Compound, Symmetry, System, Functional, Remark, Result
"W native oxide, modeled as a-WO3 with 4.1 OH/nm²", -, "reaction C2H5O* + H* → EtOH at a full inhibitor layer of ethanol (bound by EtOH + OH* → C2H5O* + H2O; 3.4 per nm²), 1.46 nm² cell", transition-state theory on HSE06-D3(BJ)//r²SCAN+rVV10, "r2SCAN+rVV10 missed its lab check on layers' densities and losses; may be too low, as electrons probably enter the slab's coarsely sampled conduction band; one patch of a glass that a learned potential made", kB T² d ln k_fwd/dT at 250 °C 0.20 eV; log10 of the forward rate coefficient in s⁻¹ at 250 °C 11.0; Arrhenius-form activation energy for release of the gaseous product from the surface at 250 °C 1.71 eV; log10 of the first-order rate constant for desorption of the gaseous product in s⁻¹ at 250 °C 2.0
reaction Ru(chd)(CO)3(g) + 6 Al(CH3)3(g) → RuAl6(s) + chd(g) + 3 CO(g) + 18 CH3(g), -, "chd: 1,3-cyclohexadiene", CCSD(T) with measured sublimation enthalpies and rev-vdW-DF2's formation energy of the solid, -, ΔHr at 298 K 30.01 eV
interstitial H in a-InGaZnO4 at a reduced density of 5.53 g/cm³, -, -, r²SCAN, "a learned potential made the glass; not checked against measurements; the RPA puts such levels lower in energy; some of its traps are shallow in r2SCAN, and may ionise in a larger cell", "site-to-site variation (standard deviation) of the +1/-1 defect level 0.19 eV; std. dev. of ε(+1/-1) across sites, each charge state taken after any hop to lower energy 0.19 eV"
glassy Ga2O3, -, "one He atom, at one cell's bottleneck, in a ring of 4 Ga and 4 O atoms, centred 1.59 Å from the nearest atom of the undisturbed glass, closest contact He to O 2.06 Å", r²SCAN+rVV10, not checked against measurements; a learned potential made the glass, "overall permeation barrier along the optimal minimum-energy path (MEP) through the glass, referenced to the isolated gas species 1.39 eV; diffusion energy barrier ΔE_diff (top of the easiest pathway through the glass, with the lowest-energy site as zero) 1.31 eV; ZPE correction to the activation energy of permeation 0.08 eV"
TiC, Fm-3m, "Ni migration by the vacancy mechanism, on C's site, paired with a vacancy of C", optB86b-vdW on r²SCAN geometries, not checked against measurements; activation energies built on it missed their lab check, "migration energy for three-dimensional diffusion 2.23 eV; E_saddle,max (solute hops) − E_min (solute–vacancy pair) 0.34 eV"
gaseous Zn(SMe)2, -, name: bis(methanethiolato)zinc, ωB97X-D3(BJ), -, zero-point vibrational energy 2.143 eV
InP (F-43m) with C on 6.25% of the In sites (1.2×10²¹ cm⁻³), -, "periodic array of neutral dopants, at the undoped r2SCAN+rVV10 lattice, site symmetry 3m, no spin-orbit coupling", r²SCAN, "not checked against measurements; another form is close in energy, and other methods may prefer it", CBM weight on C 4.4 %; spin splitting at the bottom of the conduction band (E_minority − E_majority) 0.031 eV
GaN, -, "Co interstitial, charge +1, spin 1, about C3v symmetry, nucleus: Ga with 4 N at 1.94 to 1.97 Å, 3.98 Å from the atom with the most spin, mean of 3 alike", r²SCAN on HSE06 geometries, -, ⁶⁹Ga quadrupole coupling constant 8.04 MHz; net unpaired spin inside the atomic Voronoi polyhedron 0.006 electrons
sublimation 1/2 Zn2(S2CNEt2)4(s) → ZnC10H20N2S4(g), -, "molecular crystal, space group P21/c, 2 formula units per primitive cell", PBE0-D4//rev-vdW-DF2, the same calculation in rev-vdW-DF2 missed its lab check on differences between like compounds, sublimation energy at 0 K without ZPE 147.4 kJ mol⁻¹; Δ_subH at 298 K 143.7 kJ mol⁻¹
"dissociative electron ionisation of an isolated HfBr4 molecule giving neutral HfBr3, Br⁺ and 2 outgoing electrons", -, -, PBE0-D3(BJ)//ωB97X-D3(BJ), not checked against measurements, "Eth (thermochemical, 0 K) 16.26 eV"
Sb adatom on suspended single-layer 1H-MoS2 with a single Nb_Mo substitution, -, -, r²SCAN+rVV10, this method missed its lab check, "adsorption energy at the most stable site, relative to the isolated atom (positive = bound) 1.39 eV; ETS (through-sheet penetration, free atom = 0) 5.32 eV; energy of the Sb atom at its global minimum site, bulk Sb as reference 1.40 eV; transition-state energy for passing through the sheet, relative to bulk Sb 8.11 eV; energy relative to an adatom on the pristine sheet at its deepest site -1.11 eV; transition-state energy for passing through the sheet, relative to an adatom on the pristine sheet 5.60 eV"
isolated system of one neutral aluminum atom and one neutral germanium atom, -, "lowest electronic state found, head-on collision, by centre-of-mass energy", scalar-relativistic PBE0, not checked against measurements, minimum interatomic separation R_min in a collision at 1 eV 1.802 Å; minimum interatomic separation R_min in a collision at 3 eV 1.687 Å; minimum interatomic separation R_min in a collision at 10 eV 1.468 Å; minimum interatomic separation R_min in a collision at 30 eV 1.199 Å; minimum interatomic separation R_min in a collision at 100 eV 0.905 Å; minimum interatomic separation R_min in a collision at 300 eV 0.688 Å
"As dangling bond with one As, one Ga and one In back-bond near the Al2O3/As-terminated In0.5Ga0.5As(001) interface", -, "1.3 Å into the In0.5Ga0.5As from interface 2, the lower As-terminated (001) face of In0.5Ga0.5As against Al2O3", HSE, one site in one model; one charge is only metastable; this method failed its lab check on Si and SiC, position of the vertical 0 → -1 level above the top of the valence band of In0.5Ga0.5As 0.38 eV; lattice relaxation energy following the vertical 0 → -1 transition 0.55 eV; mass-weighted displacement ΔQ between charge states 0 and -1 5.0 amu^½ Å
(2×1) Si0.5Ge0.5(100) with one hydrogen atom chemisorbed on each atom of the surface dimers, -, "etch step (*Ge)(*GeH)(*Si)SiF + HF(g) + H2O(g) → (*Ge)(*GeH)SiF2 + *SiH + H2O(g) (HF breaking the Si-Si back bond, with H2O as the proton's relay), at the Si that starts bonded to F at 1.61, Si at 2.36, Ge at 2.40 and Ge at 2.46 Å, whose 2.36 Å bond breaks, 1.22 nm² cell", transition-state theory on HSE06-D3(BJ)//r²SCAN+rVV10 with a ωB97M-V cluster correction, r2SCAN+rVV10 missed its lab check on barriers; one random arrangement of the alloy, "log10 of the forward rate constant (s⁻¹) at 25 °C, starting from the adsorbed reactant -9.7; log10 of the forward rate constant (s⁻¹) at 250 °C, starting from the adsorbed reactant -0.8; log10 of the forward rate constant (s⁻¹) at 600 °C, starting from the adsorbed reactant 3.8"
aqueous cleavage of the Si-Si bond of Si(OSiH3)(SiH3)(OH)-SiH3 (a cluster model of silicon with oxygen) by HF2⁻, -, "3 further explicit waters, etchant at 1 mol/L, associative path", ωB97M-V/SMD//B3LYP-D4, this method missed its lab check, "Gibbs free energy of association of the separated reactants into the reactant complex at 25 °C 21.9 kJ mol⁻¹; G(TS1) − ΣG(isolated reactants) at 25 °C (Si–F bond formation and 2 H transfers) 36.7 kJ mol⁻¹; ΔG of the first intermediate (adduct) vs. separated reactants at 25 °C 31.7 kJ mol⁻¹; relative Gibbs energy of TS2 (Si-Si cleavage, 25 °C, separated reactants = 0) 47.6 kJ mol⁻¹; relative Gibbs energy ΔG of INT2 (bond cleaved, incoming group bound to the central atom, 25 °C, separated reactants as zero) 37.8 kJ mol⁻¹; ΔG(TS3, H transfer) vs. separated reactants at 25 °C 40.3 kJ mol⁻¹"
breakdown of Mo(C2H4)Br3 already adsorbed on molybdenum (110) into MoBr3* and C2H4*, -, -, optB88-vdW//rev-vdW-DF2, "the same calculation in rev-vdW-DF2 missed its lab check; a lower path, on which other bonds change too, may exist; a reactant or product has no intact minimum; further bonds break past the saddle", Ea from the adsorbed reactant 0.85 eV
CdCl2-type NiI2, R-3m, -, rev-vdW-DF2, open d shells are described poorly without a U, V/N 29 Å3/atom
NbAs, I41md, "freestanding 1.02-nm-diameter nanowire oriented along the [100] direction, 16 atoms per repeat, as Nb8As8", RPBE on rescaled r²SCAN geometries, this method missed its lab check on elements' work functions; partly reconstructed from the ideal cut, work function Φ 4.07 eV
amorphous In-Zn-O with In:Zn = 1:1, -, "In atom (neighbours O at 2.04, 2.11, 2.12, 2.27 and 2.40 Å; nearest metal Zn at 3.27 Å; 5.8 Å from the defect) at an O vacancy (charge +1; the missing O was bonded to 1 In and 3 Zn; nearest metals In at 1.8 Å, Zn at 1.9 Å, Zn at 2.2 Å, Zn at 2.6 Å and Zn at 3.3 Å)", r²SCAN, not checked against measurements; a learned potential made the glass; it may ionize in a larger cell; this method's Ga and In couplings were 30 to 70% too small in two measured radicals; the isotropic part lacks core polarization; this form is never the stable one in HSE06, isotropic hyperfine constant A_iso of ¹¹⁵In 67.5 MHz; principal ¹¹⁵In hyperfine coupling constant of least magnitude 66.7 MHz; principal ¹¹⁵In hyperfine coupling constant of intermediate magnitude 66.7 MHz; strongest principal hyperfine coupling to the indium-115 nucleus 69.0 MHz
fcc Cu(111) / 11 atomic planes of Ta-terminated WC-type TaN(0001) / fcc Cu(111) junction, -, "listed from the bottom up, matched at 4:3:4 surface cells, strained by up to 0.4%, each crystal's close-packed rows turned from the last one's by 30° then 30°, the two leads aligned", r²SCAN + Landauer transport, "this method missed its lab check on sharp joins of pure metals; an idealized interface; tunneling, so only an order of magnitude", specific resistance (resistance × area) 2110 fΩ m²; mean probability of electron backscattering at the interface 100 %; area-normalized Landauer conductance 0.0004732 ×10¹⁵ S/m²
O vacancy with added H near the amorphous Al2O3/amorphous InGaZn4O7 interface, -, 2.2 Å into the amorphous InGaZn4O7 from interface 1, HSE, one site in one model; a metastable level; the passivant doesn't stay bonded at the defect; this method missed its lab check, Fermi level above the amorphous InGaZn4O7 VBM at which charge states +2 and +1 have equal formation energy 1.45 eV
an isolated pair of neutral S and Se atoms, -, "lowest electronic state found, classical scattering by the repulsive part of the potential, by centre-of-mass energy", scalar-relativistic PBE0, not checked against measurements, MTCS at 100 eV 3.66 Å²; MTCS at 300 eV 2.13 Å²; MTCS at 1000 eV 1.05 Å²; MTCS at 3000 eV 0.499 Å²
Si2H6 adsorbed on the fluorinated m-HfO2(-111) surface with a surface F density of 18.3 nm⁻², -, "coverage 0.76 per nm², intact", r²SCAN+rVV10, "the surface is metastable, as it has a lower form", minimum H-Hf distance between adsorbate H and surface Hf 2.27 Å; largest adsorption-induced change in Si-H bond length 0.017 Å; largest-magnitude change in Si-Si bond length on adsorption (signed) 0.003 Å
one Ga atom filling a single Co vacancy 0.7 Å beneath the Si-terminated (111) facet of CoSi2, -, Ga relaxes off the site, r²SCAN+rVV10 on rescaled rev-vdW-DF2 geometries, the same calculation in rev-vdW-DF2 missed its lab check on pure metals; the thin clean slab is slightly more stable with its upper planes slid, "E_sub (Ga from GaH3(g) − 3/2 H2(g), Co to FM bulk Co) -0.72 eV; segregation energy ΔE_seg referenced to a like site 3.8 Å beneath the surface (negative values favour this site) -1.27 eV"
Cl_O in amorphous In-Ga oxide (In:Ga = 1:1), -, "at an O site originally bonded to Ga at 1.84 Å, Ga at 1.84 Å, In at 2.18 Å", r²SCAN, "a learned potential made the glass; not checked against measurements; one site in one model; the ion has left its site, so it's more like an interstitial near a neutral vacancy", transition level (+1/-1) below Ec -0.81 eV
"hydroxylated α-cristobalite SiO2(101) (4.9 OH/nm², single silanols)", -, "etch step (*O)Si(OH)3 + H2O(g) → *OH + Si(OH)4(g) (H2O breaking the last Si-O back bond; once the site has reacted with 2 H2O), 1.63 nm² cell", r²SCAN+rVV10, charges from the smooth valence density, net atomic charge of the reacting Si in the TS from Bader analysis 3.20 e; net atomic charge of the reacting H in the TS from Bader analysis 0.71 e
B2 AlNi, -, vacancy on the Al sublattice, GGA-PBEsol, not checked against measurements, "ΔE^f (hydrostatic, ΔV/V0 = -1.5%) -99 meV; ΔE^f (hydrostatic, ΔV/V0 = +1.5%) 89 meV; change in defect formation energy at -2% biaxial strain in the (001) plane -114 meV; change in defect formation energy at +2% biaxial strain in the (001) plane 60 meV; ΔE^f (σ ∥ [100], ε = -1%) -15 meV; ΔE^f (σ ∥ [100], ε = +1%) 12 meV"
Sc(CH3CH(CH2)CH3)Br2 adsorbed on Al/Sc-terminated Al3Sc(111), -, -, rev-vdW-DF2, -, "nearest surface Al distance from adsorbate Sc 2.81 Å; shortest bond between an Sc atom of the adsorbate and an Sc atom of the surface 3.51 Å; nearest surface Sc distance from adsorbate Br 2.73 Å; nearest surface Sc distance from adsorbate C 2.58 Å; nearest surface Sc distance from adsorbate H 2.27 Å; r_max(Sc–Br), adsorbate-internal bonds 2.71 Å"
LuSi, Cmcm, 0.2 at.% excess Lu, RPBE + dilute-defect thermodynamics, the same calculation in r2SCAN missed its lab check on diffusion in compounds, "apparent activation energy for a-axis diffusion by the Lu vacancy mechanism at 300 °C, vacancy formation plus migration 5.57 eV; effective activation energy for diffusion along a via the Lu antisite-vacancy pair at 300 °C (formation + migration) 3.12 eV; effective diffusion activation energy Ea at 300 °C, Lu self-interstitial mechanism, a direction, sum of formation and migration energies 5.76 eV; effective diffusion activation energy Ea at 300 °C, Si self-interstitial mechanism, a direction, sum of formation and migration energies 6.08 eV"
gas-phase dissociative electron attachment e⁻ + Fe(OH)(Me-amd) → Fe(OH)⁻ + Me-amd, -, "Me-amd: N,N'-dimethylacetamidinato", PBE0-D3(BJ)//ωB97X-D3(BJ), not checked against measurements, "Eth (thermochemical, 0 K) 2.85 eV"
"bare, unpassivated (0001) surface of the α polymorph of Al2O3", -, "surface O atom (bonded to 2 Al, and to Nb of the adsorbate; 0.3 Å above the adsorbate-free surface's top heavy atom) beside reacted NbCl5 (split into Cl4Nb (on Al and O) and Cl (on Al)), coverage 0.73 per nm²", r²SCAN on r²SCAN+rVV10 geometries, other products may be lower, "Bader atomic charge q(O) in the electronic ground state -1.32 e; final-state Bader charge of O, including the core-hole charge -0.84 e"
gaseous Mo(CO)5(PMe3), -, name: pentacarbonyl(trimethylphosphine)molybdenum, PBE0-D3(BJ)//ωB97X-D3(BJ), not checked against measurements, vertical ionization potential 7.75 eV; adiabatic ionisation potential (AIP) 7.47 eV